Relaxed structures from a DFT study of AlH3(N(CH3)3) adsorbed on Ru(0001) precovered with 3.1 Me-amd per nm²

They can include metastable forms and reference structures, such as a clean host or a free molecule. Learned potentials proposed many of the starting structures, and made any amorphous part.

A slab (AlC23H57N11Ru100), relaxed in rev-vdW-DF2 with the first 50 atoms held:
192
Lattice="13.5531 0 0 -6.7765 11.7373 0 0 0 30" pbc="T T F"
Ru 0 1.565 6
Ru 2.711 1.565 6
Ru 5.421 1.565 6
Ru 8.132 1.565 6
Ru 10.842 1.565 6
Ru -1.355 3.912 6
Ru 1.355 3.912 6
Ru 4.066 3.912 6
Ru 6.777 3.912 6
Ru 9.487 3.912 6
Ru -2.711 6.26 6
Ru 0 6.26 6
Ru 2.711 6.26 6
Ru 5.421 6.26 6
Ru 8.132 6.26 6
Ru -4.066 8.607 6
Ru -1.355 8.607 6
Ru 1.355 8.607 6
Ru 4.066 8.607 6
Ru 6.776 8.607 6
Ru -5.421 10.955 6
Ru -2.711 10.955 6
Ru 0 10.955 6
Ru 2.711 10.955 6
Ru 5.421 10.955 6
Ru 1.355 0.782 8.138
Ru 4.066 0.782 8.138
Ru 6.777 0.782 8.138
Ru 9.487 0.782 8.138
Ru 12.198 0.782 8.138
Ru 0 3.13 8.138
Ru 2.711 3.13 8.138
Ru 5.421 3.13 8.138
Ru 8.132 3.13 8.138
Ru 10.843 3.13 8.138
Ru -1.355 5.477 8.138
Ru 1.355 5.477 8.138
Ru 4.066 5.477 8.138
Ru 6.777 5.477 8.138
Ru 9.487 5.477 8.138
Ru -2.711 7.825 8.138
Ru 0 7.825 8.138
Ru 2.711 7.825 8.138
Ru 5.421 7.825 8.138
Ru 8.132 7.825 8.138
Ru -4.066 10.172 8.138
Ru -1.355 10.172 8.138
Ru 1.355 10.172 8.138
Ru 4.066 10.172 8.138
Ru 6.777 10.172 8.138
Ru -0.013 1.572 10.276
Ru 2.715 1.557 10.274
Ru 5.413 1.563 10.282
Ru 8.145 1.556 10.281
Ru 10.841 1.565 10.302
Ru -1.364 3.911 10.275
Ru 1.355 3.915 10.264
Ru 4.065 3.911 10.262
Ru 6.771 3.917 10.272
Ru 9.487 3.913 10.256
Ru -2.713 6.261 10.269
Ru -0.007 6.26 10.262
Ru 2.718 6.273 10.28
Ru 5.415 6.263 10.303
Ru 8.122 6.26 10.277
Ru -4.061 8.614 10.271
Ru -1.356 8.615 10.271
Ru 1.371 8.614 10.28
Ru 4.069 8.605 10.308
Ru 6.768 8.605 10.273
Ru -5.416 10.951 10.27
Ru -2.712 10.959 10.279
Ru -0.001 10.955 10.26
Ru 2.721 10.957 10.28
Ru 5.412 10.957 10.276
Ru 1.365 0.78 12.302
Ru 6.797 0.787 12.307
Ru 2.722 3.099 12.298
Ru 5.418 3.109 12.308
Ru 8.096 3.13 12.302
Ru -1.364 5.518 12.317
Ru 1.33 5.474 12.292
Ru 9.492 5.512 12.302
Ru -2.692 7.801 12.326
Ru -0.03 7.835 12.317
Ru 8.177 7.829 12.309
Ru -1.321 10.146 12.321
Ru 1.34 10.176 12.323
Ru 4.067 10.173 12.337
Ru 6.771 10.158 12.3
Ru 4.084 0.754 12.439
Ru 9.494 0.798 12.431
Ru 12.264 0.793 12.384
Ru 0.021 3.149 12.357
Ru 10.799 3.159 12.393
Ru 4.015 5.444 12.384
Ru 6.797 5.472 12.38
Ru 2.687 7.799 12.419
Ru 5.471 7.823 12.446
Ru -4.062 10.168 12.396
N 12.784 0.906 14.422
N 0.163 3.017 14.415
N 4.301 0.269 14.498
N 9.496 1.097 14.517
N 10.616 3.142 14.479
H 7.742 3.679 14.546
H -1.744 4.866 14.546
N 3.728 5.388 14.46
N 6.923 5.608 14.453
N 2.385 7.293 14.469
N 5.719 7.599 14.544
N -4.004 10.251 14.482
H 5.958 1.551 14.589
H 5.109 3.829 14.559
H 0.604 5.043 14.634
H 8.175 8.674 14.567
H 1.096 8.935 14.623
H 4.807 10.994 14.72
H 1.504 11.145 14.682
H 4.287 9.075 14.858
C -0.096 1.874 15.048
C 2.954 6.258 15.113
C 6.437 6.644 15.145
C -3.187 11.073 15.148
C 10.019 2.157 15.157
C 0.743 4.095 15.187
C -2.403 4.283 15.212
C 4.321 4.277 15.186
C 7.583 4.552 15.207
C -4.671 9.196 15.235
H 6.507 10.737 15.17
C 5.676 11.466 15.189
C 8.87 0.066 15.337
C 5.312 0.981 15.28
H 1.819 3.946 15.343
C 1.529 8.164 15.275
H 3.595 3.467 15.398
C 5.016 8.503 15.443
H 10.367 4.988 15.548
H 8.567 4.86 15.591
H -3.955 8.446 15.622
H 0.681 7.622 15.733
H 5.958 0.29 15.846
H 2.841 11.174 15.859
H 4.866 1.709 15.986
H 5.695 9.201 15.956
H 8.181 0.479 16.094
H -1.801 3.992 16.087
H 6.975 4.201 16.062
H 4.795 4.579 16.137
H 2.096 8.676 16.08
H -5.267 9.585 16.083
H 0.259 4.215 16.174
H 4.468 7.957 16.226
H 5.415 11.686 16.242
C 0.418 1.666 16.46
H 0.646 0.608 16.639
H 1.343 2.236 16.615
C 2.656 6.083 16.59
C 6.723 6.732 16.632
C -3.039 10.898 16.644
C 9.888 2.216 16.665
H 1.569 6.059 16.75
H 7.71 6.315 16.864
H -2.4 10.025 16.865
H 8.828 2.31 16.955
H 3.078 5.16 16.998
H 6.706 7.77 16.983
H 4.177 0.038 17.127
H 10.264 1.291 17.128
H 10.428 3.057 17.106
H -4.012 10.706 17.114
H -0.307 1.996 17.224
H 5.981 6.17 17.229
H 3.042 6.929 17.182
H -1.586 6.67 18.169
H -1.051 4.054 18.802
H 0.995 6.979 18.975
H 1.372 5.267 19.302
Al -1.639 5.485 19.258
C 1.129 6.232 19.765
H -2.873 5.466 20.291
H -0.634 8.14 20.3
H 1.955 6.541 20.429
N -0.131 6.102 20.53
C -0.501 7.413 21.111
H 0.302 4.136 21.162
C 0.032 5.101 21.607
H -1.447 7.31 21.656
H 0.288 7.765 21.797
H -0.918 4.992 22.145
H 0.821 5.418 22.311
